Calculated properties

HSE12s run on Al₄As₃InSb₂ in Imm2, (100) face, 8.4 Å thin film finished: computed band gap = 1.3 eV
DFT-r2SCAN run on AgTiZr in P4/nmm, (100) face, 10.4 Å thin film finished: surface formation energy = 1.8 J m⁻²
DFT-r2SCAN run on Nb2Rh in I4/mcm, (101) surface, 6.0 Å film finished: surface formation energy = 2.5 J m⁻²
HISS run on CdPb₄Te₅ in C2/m, (100) face, 11.6 Å thin film finished: electron affinity = 4.0 eV
HSE06+D3 run on ordered InSe₀.₅S₀.₅ in P3m1 finished: computed maximum bandgap in the neighbourhood of the Fermi energy = 1.441 eV, computed energy separation between the highest filled and lowest empty states = 1.441 eV
WC run on AuCaNSr in P2₁/m, point defect Pb_Ca, site fraction 1/8 (remark: doubtful: it includes the strain energy of another functional's geometry) finished: substitutional energy = 1.9 eV
DFT-PBEsol run on MoN₃Y in Ama2, (100) face, 11.2 Å thin film finished: electron affinity = 3.2 eV
DFT-r2SCAN run on BaIrO₆Sc in P312, (112̄0) face, 8.0 Å thin film finished: workfunction = 6.1 eV
DFT (LDA) run on AsAuKRb in Ama2 finished: effective mass of electrons = 0.32 m₀
DFT-PBEsol run on CuNb2O6, (100) film, about 11 Å thick (on the ordered crystal's own axes) (remark: not the ground state; doubtful: the run may have ended in a false, metastable or unconverged electronic or spin state) finished: workfunction = 5.8 eV
DFT (LDA) run on AgIn₅Mg₄ in P4/mmm (remark: doubtful: it includes the strain energy of another functional's geometry) finished: formation energy from the elements = -0.1 eV atom⁻¹
DFT (LDA) run on PdAg5Sn2 in P3m1 finished: average DOS within approximately ±0.2 eV of the Fermi level = 0.324 states/eV per atom
HSE12 run on CaRuP, (100) film, about 12 Å thick (on the ordered crystal's own axes), with Mg for the outermost Ca finished: workfunction = 4.1 eV
rev-vdW-DF2 run on ordered W₀.₂₅Mo₀.₇₅Se₂ in P6̄m2, point defect Cl_Se (site 2 of 4), 12.5% Cl-doped (remark: doubtful: the moment doesn't fit the electron count, so bands are partly filled on this k-mesh) finished: net magnetic moment of the simulation cell (spin only) = 0.750 Bohr magnetons, largest atomic spin magnetic moment = 0.577 Bohr magnetons
DFT-r2SCAN run on MoO₆V₂ in P4₂/mnm, (001) face, 8.2 Å thin film finished: workfunction = 4.3 eV
DFT-PBEsol run on Heusler Pd₂ScSn in Fm3̄m, (110) face, 4.6 Å thin film finished: workfunction = 3.9 eV
TM run on CrFeGeRu in R3m finished: largest atomic spin magnetic moment = 2.013 Bohr magnetons
DFT-r2SCAN run on A15 GeNb₃, vanadium on the niobium site, site fraction 1/24 finished: substitutional energy = 0.2 eV
DFT-PBEsol run on BrHORb₂ in P2₁/m, (010) face, 8.8 Å thin film finished: computed Eg (direct) = 3.112 eV
DFT-r2SCAN run on Fe₃In in P6₃/mmc, (0001) face, 8.4 Å thin film finished: workfunction = 4.5 eV
vdW-DF2 run on IrNi5Zn4 in P4/mmm finished: average DOS within approximately ±0.2 eV of the Fermi level = 0.602 states/eV per atom
HSE12s run on HI₂K in I4/mcm, (100) face, 7.9 Å thin film finished: computed Eg (direct) = 5.040 eV
DFT-PBEsol run on CCrMoN in P3̄m1 finished: lowest optical phonon frequency at Γ (imaginary shown as negative) = 140.3 cm-1
EV93 run on HgZn4Se2Te3 in R3m, (11-20) surface, 4.2 Å film finished: valence band maximum below the vacuum level = 5.1 eV
DFT-PBEsol run on Fe₃PdTi₄ in P4/mmm, point defect Mn_Fe (site 1 of 3), site fraction 1/12 finished: average DOS within approximately ±0.4 eV of the Fermi level = 0.867 states/eV per atom, spin polarization near the Fermi level = 7.27 %, net magnetic moment of the simulation cell (spin only) = 0.896 Bohr magnetons, largest atomic spin magnetic moment = 0.403 Bohr magnetons
DFT-PBEsol run on Co₅Ta₄, (100) surface slab, approximately 12 Å thick, {110} in cubic notation, with rhodium replacing the outermost cobalt finished: average DOS within approximately ±0.2 eV of the Fermi level = 0.785 states/eV per atom
DFT-r2SCAN run on PbFCl-type FNdS, (001) face, 20.4 Å thin film finished: magnetization M = 1.0 μ_B/atom
DFT-PBEsol run on Pt2B, (10-11) film, about 10 Å thick, with Au for the outermost Pt finished: average DOS within approximately ±0.2 eV of the Fermi level = 0.298 states/eV per atom
r2SCAN+rVV10 run on In2Ga4BP7 in Cm, Pb substituting for In (site 2 of 2), 1 in 4 (remark: doubtful: it includes the strain energy of another functional's geometry) finished: substitutional energy = 2.0 eV
DFT (LDA) run on MoTi₂ in I4/mmm, (001) face, 4.7 Å thin film (remark: doubtful: it includes the strain energy of another functional's geometry) finished: surface formation energy = 1.7 J m⁻²
DFT-r2SCAN run on AlAs₃In₃Sb in Pmm2, point defect Al_Sb (q = 0), 32-atom supercell, referenced to the pure elements finished: energy of formation = 2.6 eV
DFT-PBEsol run on Cu₂GaTi₃ in P4/mmm, (101) face, 10.8 Å thin film finished: surface formation energy = 2.2 J m⁻²